Crystal  Symmetry  Case  Method  Remark  Isotropic ¹⁷⁷Hf hyperfine coupling a [MHz]  Axial ¹⁷⁷Hf hyperfine coupling b (A∥ = a + 2b) [MHz]
monoclinic HfO2  P21/c  Ba on Hf's site next to W on Hf's site, charge -2, spin 1, about C1 symmetry, nucleus: Hf with 7 O at 1.93 to 2.48 Å, 3.53 Å from the atom with the most spin  HSE06  hardly checked against measurements for such a metal; the isotropic part lacks core polarization  5.90  0.45